## ZrSn2S3Se3 in #146
OFR2 results
hole mass (harmonic mean over directions): 0.470 m_e

## In3AlSe6 in #8
rVV10 results
hole mass (harmonic mean over directions): 0.824 m_e

## Ba2BiSbO2Te3 in #8
DFT-PBEsol results
remark: doubtful
hole mass (harmonic mean over directions): 0.276 m_e

## NaIn3P2Te2 in #115
GAM results
remark: doubtful: the gap is so narrow that the bands may be inverted
hole mass (harmonic mean over directions): 0.891 m_e

## CdNb2O6 in #12
DFT-PBEsol results
hole mass (harmonic mean over directions): 1.145 m_e
shear modulus (Hill average): 45.89 GPa
Young's modulus (Hill average): 121.1 GPa
Poisson's ratio (Hill average): 0.320
longitudinal speed of sound in a polycrystal: 5.610 km/s

## SrLiBi in P-6m2
DFT (r2SCAN) results
hole mass (harmonic mean over directions): 0.369 m_e

## CsLiNiF6 in #149
DFT-PBEsol results
remark: doubtful
hole mass (harmonic mean over directions): 7.241 m_e

## MgHfO3 in #155
DFT-PBEsol results
remark: doubtful
hole mass (harmonic mean over directions): 8.390 m_e

## Tl2CdZnF6 in #123
DFT (r2SCAN) results
remark: doubtful
hole mass (harmonic mean over directions): 0.915 m_e

## LiTiRhSi in #216
mTASK results
remark: doubtful
hole mass (harmonic mean over directions): 0.846 m_e

## Rb2NbSeI2Br3 in Fmm2
HISS results
remark: doubtful
hole mass (harmonic mean over directions): 1.096 m_e

## RbAlC2O6 in #148
mBJ results
remark: doubtful
hole mass (harmonic mean over directions): 6.789 m_e

## MgCdSSe in P3m1, at 1.5 GPa
AM05 results
hole mass (harmonic mean over directions): 0.453 m_e

## Cu3AgBr4 in #215
MS0 results
hole mass (harmonic mean over directions): 0.668 m_e
energy of mixing from CuBr and AgBr in the F-43m structure: 12.26 meV/atom

## ZrPt2SSe5 in #8
TM results
hole mass (harmonic mean over directions): 0.597 m_e

## RuP4 in C2221
DFT (r2SCAN) results
hole mass (harmonic mean over directions): 0.384 m_e

## KNaMg2Bi2 in #99
DFT (r2SCAN) results
hole mass (harmonic mean over directions): 0.190 m_e

## Mo3S2SeTe3 in #8
SCAN+rVV10 results
hole mass (harmonic mean over directions): 1.147 m_e

## Rh4Sb3AsSe4 in #146
DFT-PBEsol results
hole mass (harmonic mean over directions): 0.329 m_e
shear modulus (Hill average): 75.90 GPa
Young's modulus (Hill average): 191.9 GPa
highest zone-centre vibration of the computed cell: 257.8 cm⁻¹
energy of mixing from RhSbSe and RhAsSe in the P213 structure: 18.11 meV/atom
Poisson's ratio (Hill average): 0.264

## MgInAlO4 in #160
TASK results
hole mass (harmonic mean over directions): 2.653 m_e

## AgCuAl2S4 in #82
DFT (LDA) results
hole mass (harmonic mean over directions): 0.786 m_e

## Ba4Li3AgP4 in #44
DFT-PBEsol results
hole mass (harmonic mean over directions): 0.310 m_e
shear modulus (Hill average): 32.21 GPa
Young's modulus (Hill average): 78.48 GPa
highest zone-centre vibration of the computed cell: 377.4 cm⁻¹
energy of mixing from BaAgP and BaLiP in the P63/mmc structure: -0.002 meV/atom
Poisson's ratio (Hill average): 0.218

## Al4PAsSb2 in #82
DFT-PBEsol results
hole mass (harmonic mean over directions): 0.262 m_e
shear modulus (Hill average): 34.90 GPa
Young's modulus (Hill average): 88.86 GPa
elastic constant C11: 97.42 GPa
elastic constant C12: 48.94 GPa

## HfPtS3Te in #156
optB88-vdW results
remark: doubtful: the gap is so narrow that the bands may be inverted
hole mass (harmonic mean over directions): 1.647 m_e

## Sr2ZnPAs in #11
DFT-PBEsol results
hole mass (harmonic mean over directions): 0.151 m_e
shear modulus (Hill average): 17.78 GPa
Young's modulus (Hill average): 46.45 GPa
Poisson's ratio (Hill average): 0.306
longitudinal speed of sound in a polycrystal: 3.857 km/s
transverse speed of sound in a polycrystal: 2.037 km/s

## CsAuTe in #63
BEEF-vdW results
hole mass (harmonic mean over directions): 0.803 m_e

## CaZn2As2 in #164, biaxial ε∥ = -1%, (0001) plane
DFT (r2SCAN) results
hole mass (harmonic mean over directions): 0.185 m_e

## AsSb3STe5 in R3m
r2SCAN+rVV10 results
hole mass (harmonic mean over directions): 0.142 m_e

## LiGeP in R3m
hybrid DFT (HSE06) results
remark: doubtful
hole mass (harmonic mean over directions): 0.279 m_e

## BiSb3Se4Te2 in #6
rVV10 results
remark: doubtful: the gap is so narrow that the bands may be inverted
hole mass (harmonic mean over directions): 0.140 m_e

## In3Ga3As2Sb4 in #25
hybrid DFT (HSE06) results
remark: doubtful: the gap is so narrow that the bands may be inverted
hole mass (harmonic mean over directions): 0.044 m_e

## AlIn3P2AsSb in #1
DFT (r2SCAN) results
hole mass (harmonic mean over directions): 0.166 m_e
highest zone-centre vibration of the computed cell: 404.3 cm⁻¹
energy of mixing from In4P2AsSb and Al4P2AsSb in the I-4 structure: 2.467 meV/atom